{"formula": "cubic tantalum mononitride", "sg": "Fm3̄m, no. 225", "case": "freestanding 1.32-nm-thick (100)-oriented thin film, 6 atomic layers, 300 K, current along [001]", "xc": "PBEsol + non-self-consistent spin-orbit coupling on rescaled r2SCAN geometries", "remark": "not checked against measurements", "ballistic conductance per unit width for a Fermi level shift of -0.2 eV [G₀/nm]": 17.3, "ballistic conductance per unit width for a Fermi level shift of -0.1 eV [G₀/nm]": 16.9, "ballistic conductance per unit width for a Fermi level shift of +0.1 eV [G₀/nm]": 16.8, "ballistic conductance per unit width for a Fermi level shift of +0.2 eV [G₀/nm]": 16.7}
{"formula": "clean InAs(001)-β2(2×4)", "case": "reaction Ga(C2H5)3(g) → Ga(C2H5)2* + C2H5* (dissociative adsorption; Ga(C2H5)2 goes to the As atom and C2H5 to the In atom) at a threefold atom at the trench's edge and the dimer atom that it bears (bare In and bare As), 2.96 nm² cell", "xc": "r2SCAN+rVV10", "remark": "this method missed its lab check on barriers", "barrier height referenced to the adsorbed state [eV]": 0.01, "transition state energy with respect to the isolated reactants [eV]": -1.03, "activation energy for the back reaction [eV]": 0.37, "overall activation energy, largest rise from any state to a later one [eV]": 0.01}